Simulation summary

According to r2SCAN+rVV10, Ru(EtCp)2 adsorbed on bare Ta(110) (adsorbed without dissociation, 0.81/nm²) (remark: partly dissociated, with a bond stretched by over 18%; at best metastable, as a reacted form is lower in r2SCAN+rVV10) has a surface deformation energy of 0.44 eV, an adsorbate strain energy (distortion/interaction analysis) of 6.92 eV, an interaction energy of adsorbate and substrate frozen in their adsorbed geometries of -10.75 eV and a nonlocal dispersion contribution to the adsorption energy of -1.26 eV.

At the r2SCAN+rVV10 level, CF3COOH on unpassivated RuAl(110) (adsorbed without dissociation, 1.00/nm²) shows a surface deformation energy of 0.19 eV, an adsorbate strain energy (distortion/interaction analysis) of 2.67 eV, an interaction energy of adsorbate and substrate frozen in their adsorbed geometries of -4.27 eV and a nonlocal dispersion contribution to the adsorption energy of -0.41 eV.

According to r2SCAN+rVV10, Si(nPr)(OMe)3 adsorbed on TiN(111), with a full layer of O in the places of the next N (adsorbed without dissociation, 0.68/nm²) (remark: an idealized termination; a bond of the surface opens) has a surface deformation energy of 1.62 eV, an adsorbate strain energy (distortion/interaction analysis) of 0.40 eV, an interaction energy of adsorbate and substrate frozen in their adsorbed geometries of -3.64 eV and a nonlocal dispersion contribution to the adsorption energy of -0.53 eV.

At the r2SCAN+rVV10 level, SiMe3(NMe2) adsorbed on β-Si3N4(0001) with 6.0 F and 6.0 NH per nm² (adsorbed without dissociation, 0.67/nm²) shows a surface deformation energy of 0.01 eV, an adsorbate strain energy (distortion/interaction analysis) of 0.04 eV, an interaction energy of adsorbate and substrate frozen in their adsorbed geometries of -0.57 eV and a nonlocal dispersion contribution to the adsorption energy of -0.38 eV.

At the r2SCAN+rVV10 level, SiF4 on unpassivated MgO(100) (adsorbed without dissociation, 0.71/nm²) shows a surface deformation energy of 0.77 eV, an adsorbate strain energy (distortion/interaction analysis) of 3.74 eV, an interaction energy of adsorbate and substrate frozen in their adsorbed geometries of -6.45 eV, a nonlocal dispersion contribution to the adsorption energy of -0.29 eV, a ΔZPE of adsorption of 0.03 eV and a highest harmonic ν̃ of the adsorbate of 901 cm-1.

At the r2SCAN+rVV10 level, WF6 adsorbed on dried amorphous SiO2, with strained, exposed Si and 1.4 free OH per nm² (coverage 0.69 per nm², intact) (remark: one small patch, and a learned potential made the glass; the surface is metastable, as it has a lower form; at best metastable, as a reacted form is lower in r2SCAN+rVV10) shows a surface deformation energy of 0.01 eV, an adsorbate strain energy (distortion/interaction analysis) of 0.01 eV, an interaction energy of adsorbate and substrate frozen in their adsorbed geometries of -0.55 eV and a nonlocal dispersion contribution to the adsorption energy of -0.35 eV.

According to r2SCAN+rVV10, Hf(OtBu)4 adsorbed on 4H-SiC(0001), with one OH on each top Si atom (coverage 0.56 per nm², intact) (remark: an idealized termination) has a surface deformation energy of 0.01 eV, an adsorbate strain energy (distortion/interaction analysis) of 0.01 eV, an interaction energy of adsorbate and substrate frozen in their adsorbed geometries of -0.88 eV and a nonlocal dispersion contribution to the adsorption energy of -0.69 eV.

According to r2SCAN+rVV10, HfCl4 on H-terminated Si0.5Ge0.5(100)-(2×1), with one H per dimer atom (adsorbed without dissociation, 0.82/nm²) (remark: one random arrangement of the alloy) has a surface deformation energy of 0.03 eV, an adsorbate strain energy (distortion/interaction analysis) of 0.12 eV, an interaction energy of adsorbate and substrate frozen in their adsorbed geometries of -0.66 eV, a nonlocal dispersion contribution to the adsorption energy of -0.38 eV, a ΔZPE of adsorption of 0.01 eV and a highest harmonic ν̃ of the adsorbate of 385 cm-1.

At the r2SCAN+rVV10 level, the GaN(10-10) surface bearing one NH2 per topmost Ga and one H per topmost N plus adsorbed atomic fluorine (θ = 1.01 nm⁻²) (remark: at best metastable, as a reacted form is lower in r2SCAN+rVV10) shows a surface deformation energy of 1.67 eV, an interaction energy of adsorbate and substrate frozen in their adsorbed geometries of -4.14 eV, a nonlocal dispersion contribution to the adsorption energy of -0.08 eV, a ΔZPE of adsorption of 0.04 eV and a highest harmonic ν̃ of the adsorbate of 247 cm-1.

At the r2SCAN+rVV10 level, GaEt3 adsorbed on bare amorphous InGaZnO4 (coverage 0.86 per nm², intact) (remark: partly dissociated, with a bond stretched by over 18%; one small patch, and a learned potential made the glass; at best metastable, as a reacted form is lower in r2SCAN+rVV10) shows a surface deformation energy of 1.13 eV, an adsorbate strain energy (distortion/interaction analysis) of 2.02 eV, an interaction energy of adsorbate and substrate frozen in their adsorbed geometries of -5.23 eV and a nonlocal dispersion contribution to the adsorption energy of -0.71 eV.

At the r2SCAN+rVV10 level, HBr/Si(100)-(2×1)-H (one H bonded to each dimer atom) (adsorbed without dissociation, 0.85/nm²) shows a surface deformation energy of 0.01 eV, an adsorbate strain energy (distortion/interaction analysis) of 0.00 eV, an interaction energy of adsorbate and substrate frozen in their adsorbed geometries of -0.18 eV, a nonlocal dispersion contribution to the adsorption energy of -0.12 eV, a ΔZPE of adsorption of 0.02 eV and a highest harmonic ν̃ of the adsorbate of 2455 cm-1.

At the r2SCAN+rVV10 level, adsorbed HBr on β-Ga2O3(010) after fluorination to 2.9 terminal plus 8.7 bridging F per nm² (adsorbed without dissociation, 0.73/nm²) (remark: the surface is metastable, as it has a lower form; at best metastable, as a reacted form is lower in r2SCAN+rVV10) shows a surface deformation energy of 0.25 eV, an adsorbate strain energy (distortion/interaction analysis) of 0.02 eV, an interaction energy of adsorbate and substrate frozen in their adsorbed geometries of -1.01 eV, a nonlocal dispersion contribution to the adsorption energy of -0.21 eV, a ΔZPE of adsorption of 0.05 eV and a highest harmonic ν̃ of the adsorbate of 2156 cm-1.

According to r2SCAN+rVV10, WCl5 adsorbed on bare α-Al2O3(0001) (coverage 0.73 per nm², intact) (remark: at best metastable, as a reacted form is lower in r2SCAN+rVV10; a bond of the surface opens) has a surface deformation energy of 4.89 eV, an adsorbate strain energy (distortion/interaction analysis) of 2.45 eV, an interaction energy of adsorbate and substrate frozen in their adsorbed geometries of -10.49 eV, a nonlocal dispersion contribution to the adsorption energy of -0.49 eV, a ΔZPE of adsorption of 0.04 eV and a highest harmonic ν̃ of the adsorbate of 403 cm-1.

At the r2SCAN+rVV10 level, CH2F2 on the bare (001) surface of TiSi2 in the C54 structure (adsorbed without dissociation, 0.64/nm²) (remark: the thin slab distorts; the surface is metastable, as it has a lower form) shows a surface deformation energy of 0.03 eV, an adsorbate strain energy (distortion/interaction analysis) of 0.05 eV, an interaction energy of adsorbate and substrate frozen in their adsorbed geometries of -0.70 eV, a nonlocal dispersion contribution to the adsorption energy of -0.16 eV, a ΔZPE of adsorption of 0.02 eV and a highest harmonic ν̃ of the adsorbate of 3147 cm-1.

At the r2SCAN+rVV10 level, tBuNH2 adsorbed on bare NiAl(110) (adsorbed without dissociation, 1.08/nm²) shows a surface deformation energy of 0.13 eV, an adsorbate strain energy (distortion/interaction analysis) of 0.05 eV, an interaction energy of adsorbate and substrate frozen in their adsorbed geometries of -1.40 eV and a nonlocal dispersion contribution to the adsorption energy of -0.36 eV.

At the r2SCAN+rVV10 level, NH2 on suspended monolayer hexagonal BN (adsorbed without dissociation, 0.74/nm²) shows a surface deformation energy of 0.00 eV, an adsorbate strain energy (distortion/interaction analysis) of 0.00 eV, an interaction energy of adsorbate and substrate frozen in their adsorbed geometries of -0.16 eV, a nonlocal dispersion contribution to the adsorption energy of -0.08 eV, a ΔZPE of adsorption of 0.05 eV and a highest harmonic ν̃ of the adsorbate of 3446 cm-1.

According to r2SCAN+rVV10, VO(OiPr)3 adsorbed on bare Cu(111) (adsorbed without dissociation, 0.67/nm²) has a surface deformation energy of 0.11 eV, an adsorbate strain energy (distortion/interaction analysis) of 0.07 eV, an interaction energy of adsorbate and substrate frozen in their adsorbed geometries of -1.97 eV and a nonlocal dispersion contribution to the adsorption energy of -1.02 eV.

At the r2SCAN+rVV10 level, aniline adsorbed on hydroxylated monoclinic HfO2(001), with 7.6 bridging OH per nm² (adsorbed without dissociation, 0.95/nm²) shows a surface deformation energy of 0.41 eV, an adsorbate strain energy (distortion/interaction analysis) of 0.03 eV, an interaction energy of adsorbate and substrate frozen in their adsorbed geometries of -1.72 eV and a nonlocal dispersion contribution to the adsorption energy of -0.41 eV.

According to r2SCAN+rVV10, PhSH adsorbed on bare Ru(0001) (coverage 0.99 per nm², intact) (remark: at best metastable, as a reacted form is lower in r2SCAN+rVV10) has a surface deformation energy of 0.22 eV, an adsorbate strain energy (distortion/interaction analysis) of 1.05 eV, an interaction energy of adsorbate and substrate frozen in their adsorbed geometries of -4.91 eV and a nonlocal dispersion contribution to the adsorption energy of -0.95 eV.

At the r2SCAN+rVV10 level, MoCl5 adsorbed on the hydroxylated monoclinic ZrO2 (-111) surface (4.5 bridging OH/nm²) (adsorbed without dissociation, 0.75/nm²) (remark: a bond of the surface opens) shows a surface deformation energy of 3.33 eV, an adsorbate strain energy (distortion/interaction analysis) of 1.60 eV, an interaction energy of adsorbate and substrate frozen in their adsorbed geometries of -8.21 eV, a nonlocal dispersion contribution to the adsorption energy of -0.65 eV, a ΔZPE of adsorption of 0.03 eV and a highest harmonic ν̃ of the adsorbate of 400 cm-1.

According to r2SCAN+rVV10, N2 on an unpassivated Ge(100) wafer surface, p(2×2) with buckled dimers (adsorbed without dissociation, 0.78/nm²) has a surface deformation energy of 0.00 eV, an adsorbate strain energy (distortion/interaction analysis) of 0.00 eV, an interaction energy of adsorbate and substrate frozen in their adsorbed geometries of -0.14 eV, a nonlocal dispersion contribution to the adsorption energy of -0.09 eV, a ΔZPE of adsorption of 0.01 eV and a highest harmonic ν̃ of the adsorbate of 2412 cm-1.

According to r2SCAN+rVV10, BuNH2 adsorbed on diamond(100)-(2×1), with one H on each dimer atom (adsorbed without dissociation, 0.99/nm²) has a surface deformation energy of 0.00 eV, an adsorbate strain energy (distortion/interaction analysis) of 0.00 eV, an interaction energy of adsorbate and substrate frozen in their adsorbed geometries of -0.42 eV and a nonlocal dispersion contribution to the adsorption energy of -0.32 eV.

According to r2SCAN+rVV10, adsorbed HCl on hydroxylated hexagonal-phase La2O3(0001) with a hydroxyl density of 10.0 OH nm⁻² (adsorbed without dissociation, 0.83/nm²) (remark: one of several forms of this termination; the surface is metastable, as it has a lower form; at best metastable, as a reacted form is lower in r2SCAN+rVV10) has a surface deformation energy of 0.01 eV, an adsorbate strain energy (distortion/interaction analysis) of 0.00 eV, an interaction energy of adsorbate and substrate frozen in their adsorbed geometries of -0.20 eV, a nonlocal dispersion contribution to the adsorption energy of -0.10 eV, a ΔZPE of adsorption of 0.04 eV and a highest harmonic ν̃ of the adsorbate of 2921 cm-1.

According to r2SCAN+rVV10, hexafluorobutadiene adsorbed on bare AlN(10-10) (coverage 1.08 per nm², intact) (remark: at best metastable, as a reacted form is lower in r2SCAN+rVV10) has a surface deformation energy of 1.00 eV, an adsorbate strain energy (distortion/interaction analysis) of 3.71 eV, an interaction energy of adsorbate and substrate frozen in their adsorbed geometries of -7.72 eV and a nonlocal dispersion contribution to the adsorption energy of -0.45 eV.

At the r2SCAN+rVV10 level, AsH3 adsorbed on θ-TaN(0001), with a full layer of NH in the places of the next N (coverage 1.12 per nm², intact) (remark: an idealized termination) shows a surface deformation energy of 0.00 eV, an adsorbate strain energy (distortion/interaction analysis) of 0.00 eV, an interaction energy of adsorbate and substrate frozen in their adsorbed geometries of -0.23 eV, a nonlocal dispersion contribution to the adsorption energy of -0.16 eV, a ΔZPE of adsorption of 0.02 eV and a highest harmonic ν̃ of the adsorbate of 2189 cm-1.

According to r2SCAN+rVV10, methanol adsorbed on clean Co(0001) (adsorbed without dissociation, 1.19/nm²) has a surface deformation energy of 0.08 eV, an adsorbate strain energy (distortion/interaction analysis) of 0.01 eV, an interaction energy of adsorbate and substrate frozen in their adsorbed geometries of -0.79 eV, a nonlocal dispersion contribution to the adsorption energy of -0.22 eV, a ΔZPE of adsorption of 0.04 eV and a highest harmonic ν̃ of the adsorbate of 3715 cm-1.

According to r2SCAN+rVV10, acetic acid adsorbed on bare GaAs(110) (coverage 0.74 per nm², intact) has a surface deformation energy of 0.14 eV, an adsorbate strain energy (distortion/interaction analysis) of 0.12 eV, an interaction energy of adsorbate and substrate frozen in their adsorbed geometries of -1.36 eV and a nonlocal dispersion contribution to the adsorption energy of -0.24 eV.

According to r2SCAN+rVV10, Mo(CO)6/a-Si2N2O (surface groups per nm²: 1.7 NH2, 3.4 OH, 3.4 NH) (adsorbed without dissociation, 0.85/nm²) (remark: one small patch, and a learned potential made the glass; the surface is metastable, as it has a lower form) has a surface deformation energy of 0.04 eV, an adsorbate strain energy (distortion/interaction analysis) of 0.01 eV, an interaction energy of adsorbate and substrate frozen in their adsorbed geometries of -0.67 eV and a nonlocal dispersion contribution to the adsorption energy of -0.45 eV.

According to r2SCAN+rVV10, dicobalt hexacarbonyl tert-butylacetylene adsorbed on bare Ir(111) (adsorbed without dissociation, 0.63/nm²) (remark: at best metastable, as a reacted form is lower in r2SCAN+rVV10) has a surface deformation energy of 0.22 eV, an adsorbate strain energy (distortion/interaction analysis) of 1.67 eV, an interaction energy of adsorbate and substrate frozen in their adsorbed geometries of -3.30 eV and a nonlocal dispersion contribution to the adsorption energy of -1.23 eV.

At the r2SCAN+rVV10 level, HF adsorbed on bare monoclinic WO3(001) (coverage 0.92 per nm², intact) shows a surface deformation energy of 0.28 eV, an adsorbate strain energy (distortion/interaction analysis) of 0.10 eV, an interaction energy of adsorbate and substrate frozen in their adsorbed geometries of -1.23 eV, a nonlocal dispersion contribution to the adsorption energy of -0.15 eV, a ΔZPE of adsorption of 0.07 eV and a highest harmonic ν̃ of the adsorbate of 2779 cm-1.

According to r2SCAN+rVV10, atomic O adsorbed on fluorinated rutile SnO2(110), with 4.7 terminal F and 4.7 bridging F per nm² (θ = 0.78 nm⁻²) has a surface deformation energy of 1.67 eV, an interaction energy of adsorbate and substrate frozen in their adsorbed geometries of -2.33 eV, a nonlocal dispersion contribution to the adsorption energy of -0.14 eV, a ΔZPE of adsorption of 0.09 eV and a highest harmonic ν̃ of the adsorbate of 936 cm-1.

According to r2SCAN+rVV10, Zr(NEtMe)4 adsorbed on Mo(110), with half a layer of O in threefold hollows (2×1) (coverage 0.55 per nm², intact) (remark: at best metastable, as a reacted form is lower in r2SCAN+rVV10) has a surface deformation energy of 0.77 eV, an adsorbate strain energy (distortion/interaction analysis) of 2.54 eV, an interaction energy of adsorbate and substrate frozen in their adsorbed geometries of -5.79 eV and a nonlocal dispersion contribution to the adsorption energy of -1.52 eV.